Simulation summary

Ba2OTe (space group P4/nmm, #129) by DFT-r2SCAN → shear modulus of elasticity 17 GPa, elastic modulus 44 GPa
Cr4Al (space group R-3m) by DFT-r2SCAN → theoretical min. direct gap 0.81 eV
Ca2BN2Cl (space group Pnma, #62) by DFT-r2SCAN → heat of formation -1.8 eV per atom
Li2SiS3 (space group Cmc21, #36), element: Li, temperature: 700, vacancies: 0 by PET-MAD, by classical dynamics → activation energy for Li diffusion in the perfect crystal from MD with a universal potential 1.23 eV
RaMg2Sb2 (space group P-3m1) by r2SCAN+rVV10 → shear modulus of elasticity 27 GPa, elastic modulus 66 GPa
Al3Fe4Ge (space group Pmmm, #47) by DFT-r2SCAN → V/N 13 Å^3/atom
GaInBa2O5 (space group Imma, #74) by DFT-r2SCAN → ρ 6.33 g/cm3, energy relative to competing phases -27 meV atom⁻¹, E_coh per atom 5.09 eV per atom
BeCdSn2P4 (space group I-4), (100) surface by r2SCAN+rVV10 → surface energy γ 1.0 J m⁻²
ordered Ga0.25Al0.75As (space group P-43m, #215) by DFT-HSE06 → theoretical min. direct gap 2.08 eV; vs experimental value: Ga0.25Al0.75As (alloy, F-43m): smallest direct gap = 2.42 eV (300 K, Schottky barrier photoresponse)
Ti3Zn2Ga (space group Cmmm) by r2SCAN+rVV10 → V/N 15 Å^3/atom
Sc2Ba3F12 (space group P4/mbm, #127) by DFT-r2SCAN → shear modulus of elasticity 30 GPa, elastic modulus 77 GPa
MoLaO4 (space group C2/c, #15) by r2SCAN+U → ρ 6.01 g/cm3, energy relative to competing phases 10 meV atom⁻¹